## amorphous InGaZnO4 of low density (4.75 g/cm³), O atom (bonded to 2 Ga and 1 Zn; 3.76 Å from the defect) at interstitial H (charge -1; as a hydroxyl; nearest metals Zn at 2.5 Å, In at 2.7 Å, In at 2.7 Å, Ga at 2.9 Å and Ga at 3.6 Å)
r2SCAN results
remark: not checked against measurements; a learned potential made the glass; it may ionize in a larger cell; metals trap two of the electrons, and in HSE06 such forms are almost never as stable as charge +1; without the cell's charged background, about 0.2 eV higher per unit of positive charge; with the core hole its sign may differ
ΔE_B(O 1s, initial state) with respect to the pristine-film O average: 0.03 eV
initial-state ΔBE(O 1s) vs. the same atom without the defect: -0.07 eV

## clean Ru(0001) surface, Ru atom (in C10H9Ru; bonded to 10 C) of the adsorbed product of the step RuCp2 → C10H9Ru* + H* (RuCp2 dissociates at a C-H bond of a ring), coverage 0.99 per nm²
r2SCAN on r2SCAN+rVV10 geometries results
remark: the product may have lower forms
ground-state Bader charge of Ru: 0.65 e
QTAIM charge of Ru in the presence of the core hole, including the hole's charge: 0.38 e
Bader electrons gained by the adsorbate upon core-hole creation (overestimates the charge transfer): 0.71

## gas-phase dissociative electron attachment e⁻ + c-C4H8 → C4H7 (SMILES [CH]1CCC1) + H⁻, parent molecule: cyclobutane
r2SCAN-D4//ωB97X-D3(BJ) results
remark: not checked against measurements
0 K thermochemical threshold energy: 3.27 eV

## gas-phase dissociative electron attachment e⁻ + RuCpH(CO) → RuCp(CO) + H⁻
PBE0-D3(BJ)//ωB97X-D3(BJ) results
remark: not checked against measurements
0 K thermochemical threshold energy: 2.30 eV

## tetragonal GeSi₃ (space group P4̄m2), Hf_Ge, an ordered alloy
r2SCAN with HSE06 band edges results
remark: this method missed its lab check
sole stable charge state: 0.00 e

## wurtzite Al0.67Sc0.33N with In on 4.17% of the cation sites, stress-free, one quasi-random Al30Sc16In2N48 cell, uniform polarization reversal through the layered hexagonal structure
r2SCAN+rVV10 results
V/N_cation at the transition state: 22.35 Å^3
transition-state c/a ratio: 1.288
calculated band-gap energy (at the transition state): 2.1 eV

## one Cu atom on free-standing graphene with a single C vacancy, at 2% biaxial tension
HSE06+rVV10 on r2SCAN+rVV10 geometries results
remark: the same calculation in r2SCAN+rVV10 missed its lab check
adsorption energy at the most stable site, relative to the isolated atom (positive = bound): 4.20 eV
transition-state energy for penetration relative to the free atom: -2.92 eV
energy at the global minimum site vs. adatom on the pristine sheet: -3.89 eV
energy change from an adatom on the pristine sheet to the transition state for crossing the sheet: -2.62 eV

## gaseous Nb(O)H2, name: dihydridooxoniobium
B2GP-PLYP-D3(BJ)//ωB97X-D3(BJ) results
remark: not checked against measurements
ionisation energy (vertical): 8.26 eV
E(neutral) − E(anion) with both at the neutral equilibrium geometry: 0.81 eV
AEA: 1.38 eV

## *(CH₃)₂NNH₂ → *CH₃N(CH₂)NH₂ + *H over W(110)
harmonic transition-state theory on RPBE//rev-vdW-DF2 results
200 °C forward rate constant, log10(k/s⁻¹): 7.5
300 °C forward rate constant, log10(k/s⁻¹): 8.4
400 °C forward rate constant, log10(k/s⁻¹): 9.0
log10 of the reverse rate constant in s⁻¹ at 300 °C, per site at unit coverages: 1.6
log10 of the reactive sticking probability at 300 °C: -3.9

## gaseous MoCl(CO)3, name: tricarbonylchloromolybdenum
binary-encounter-Bethe (BEB) theory on Hartree-Fock orbitals with an ωB97M-V threshold results
remark: not checked against measurements; Hartree-Fock's electronic state may differ from DFT's
total EI cross section (70 eV): 14.8 Å²
total EI cross section (100 eV): 14.9 Å²
total EI cross section (200 eV): 12.4 Å²
total EI cross section (500 eV): 7.58 Å²
total EI cross section (1000 eV): 4.68 Å²

## ferroelectric orthorhombic (Pca2_1) ZrO₂ with 3.12% uncompensated oxygen vacancies (per O site), (111) film at +2% biaxial strain, Zr32O62 cell
HSE06 on r2SCAN+rVV10 geometries results
remark: not checked against measurements
calculated band-gap energy (counting any defect levels): 2.1 eV

## Au(111) with a terrace Cl coverage of 0.9 nm⁻², etch step *AuCl2 + *Cl → AuCl3(g) (the Au is an adatom, and takes Cl from the terrace), 1.16 nm² cell
r2SCAN+rVV10 results
zero-point correction to the reaction energy to the separated products: -0.01 eV

## ring ligand detachment from adsorbed Ir(cyclo[CH₂CH₂CHCHCH₂CHCHCH]) to form Ir* and cyclo[CH₂CH₂CHCHCH₂CHCHCH]* on the mixed Al–Ir termination of IrAl(110)
optB88-vdW//rev-vdW-DF2 results
remark: this method puts whole depositions too far uphill
reaction energy for separately adsorbed reactants and products: 1.23 eV

## Si in place of one Ir atom 0.8 Å below the Si-terminated IrSi(011) surface, axes b < a < c
rev-vdW-DF2 results
remark: this method missed its lab check on pure metals; metastable, as the impurity lies lower away from the site
substitution energy E_sub (Si on the Ir site, elemental solid reference states): 0.86 eV

## a-SiC:H with 42 at.% H (modeled as Si₄₀C₄₄H₆₀), reaction Si-C + H2 → Si-H + H-C of one molecule with one Si-C bond, at one 1.94 Å bond picked for a low transition state, with the attacked Si bonded to 3 C and 1 Si, and the leaving C to 1 H and 3 Si at angles of 105°, 111° and 112° to the bond
r2SCAN+rVV10 results
remark: barely checked against measurements; the glass is a bond-switching model; other bonds change too; probably about 0.2 eV too low, to judge by coupled cluster on molecules
transition state energy E_TS (referenced to the free gas and pristine glass): 2.00 eV
E_TS − E(lowest state of the molecule beside the bond): 1.25 eV

## TaSi₂ ALD (thermal, substrate: Si-terminated TaSi₂(101̄2), pulse 1: Ta((CH₃)₃CN)(N(CH₃)₂)3, pulse 2: SiH₃N(CH₃)₂), doses: 10 Pa for 2 s then 100 Pa for 10 s, with 5 s purges
a mean-field microkinetic model on r2SCAN+rVV10//rev-vdW-DF2 (worse than guessing on published processes) results
remark: this model missed its lab check; growth from the precursor alone may be false; the model has no sink for the precursor's carbon, so any that stays limits growth; saturation is unsure, as dense layers rebuild the surface; no growth of TaSi2, with solid SiC favoured; that may be false, as this functional puts deposition too far uphill
net growth per cycle (GPC) of Si at 400 °C: 0.0072 atoms/nm²
net growth per cycle (GPC) of Ta at 400 °C: 0.00 atoms/nm²

## beta-Ga2O3 (space group C2/m), F on O's site next to N on O's site, charge +1, spin 1/2, on the O site with 3 Ga at a mean 1.91 Å and the O site with 3 Ga at a mean 1.87 Å, about C1 symmetry, nucleus: F with 2 Ga at 1.92 to 2.17 Å, part of the defect, 2.89 Å from the atom with the most spin
r2SCAN on HSE06 geometries results
Voronoi spin population of the atom: 0.002 electrons

## gaseous AlMe(OH), name: hydroxo(methyl)aluminium
ωB97M-V//ωB97X-D3(BJ) results
Al 3s character of the orbital vacated on vertical ionization: 38 %
Al 3p character of the orbital vacated on vertical ionization: 29 %
C 2p character of the orbital vacated on vertical ionization: 12 %
O 2p character of the orbital vacated on vertical ionization: 8 %
fraction of the vertically ionized orbital outside the occupied free-atom shells: 8 %
r_rms (ionized orbital, vertical ionization): 1.8 angstrom

## aqueous-phase ligand exchange between [As(OH)₃] and H₄SiO₄ yielding [As(H₃SiO₄)(OH)₂] + H₂O, ligand, in any protonation state: silicate
ωB97M-V/SMD//B3LYP-D4 with 12 explicit outer waters plus a DLPNO-CCSD(T) correction found without them results
remark: not checked against measurements, and ωB97M-V/SMD's mean absolute error on binding constants is 1.8 log units; a structure keeps a stray imaginary mode
base-10 logarithm of the equilibrium constant at 25 °C: 0.9

## an isolated pair of neutral N and Nb atoms, lowest electronic state found, head-on collision, by centre-of-mass energy
scalar-relativistic CCSD(T) results
remark: not checked against measurements; less sure, as one determinant describes the pair poorly
internuclear separation at closest approach for E = 100 eV: 0.821 angstrom

## zinc-blende InP (space group F4̄3m), Taᵢ
HSE06 results
shortest Ta–P separation, defect charge +1: 2.36 angstrom

## a-Si₃N₄ with 4.3 NH₂/nm² and 4.3 NH/nm², (2,4-dimethylpentadienyl)(ethylcyclopentadienyl)ruthenium adsorbed on a full inhibitor layer of acetylacetone (enol) (bound by Hacac + NH2* → C5H7O2* + NH3; 3.4 per nm²), less one molecule per cell,, 1.16 nm² cell
transition-state theory on r2SCAN+rVV10 results
remark: not checked against measurements; crowded by its periodic images; one patch of a glass that a learned potential made; the slab has a lower form; with estimated vibrations
Arrhenius activation energy of molecular desorption at 250 °C: 0.81 eV
log10 A (s⁻¹), molecular desorption, 250 °C: 18.9
log10(k_des/s⁻¹) for molecular desorption at 150 °C: 9.3
log10(k_des/s⁻¹) for molecular desorption at 250 °C: 11.1
log10(k_des/s⁻¹) for molecular desorption at 350 °C: 12.4

## P42/nmc Hf₀.₅Zr₀.₅O₂ containing 3.12 cation% La, 3.12 cation% Al and compensating vacancies on 1.56% of O sites, stress-free, one quasi-random Hf15Zr15LaAlO63 cell
LDA results
remark: the same calculation in r2SCAN+rVV10 missed its lab check; the tetragonal cell is distorted, and is tetragonal only on average; the cell is held, and may deform if free
tr(ε^S)/3 (static, relative): 37.0
smallest principal static relative permittivity, strain-clamped: 28.2
intermediate principal clamped static permittivity ε^S: 35.8
maximum principal static dielectric constant, strain-clamped: 47.0

## α-Al₂O₃ (space group R3̄c), Cᵢ, charge +1, spin 1/2, about C1 symmetry, nucleus: O with 1 C at 1.37 Å and 3 Al at 1.85 to 2.02 Å, 1.37 Å from the atom with the most spin
DD-PBE0 on HSE06 geometries results
remark: this charge is never the stable one
¹⁷O hyperfine coupling (A_xx + A_yy + A_zz)/3: -6.88 MHz
anisotropic part b of the ¹⁷O hyperfine interaction (A∥ = a_iso + 2b): -13.8 MHz
oxygen-17 quadrupole coupling constant (QCC): -5.85 MHz
Voronoi spin population of the atom: 0.069 electrons